## a shorted capacitor of polar (Pca21) HfO2 (001) between Hf(0001) electrodes, 8 cation planes thick, hcp Hf strained to fit the film, abrupt single-domain model, polarization counted from cubic fluorite
PBEsol with a finer k-mesh on r²SCAN+rVV10 geometries results
remark: the same calculation in r2SCAN+rVV10 missed its lab check; the electrode is strained by up to 5.6%; includes any change in the interface's bonding
change in the electron barrier on polarization switching (pointing away from the electrode minus toward it): -0.62 eV